According to r2SCAN meta-GGA, BaCuN [C2/c] has a real part of the dielectric function at 633 nm of 8.0 and an imaginary part of the relative permittivity at 633 nm of 6.8.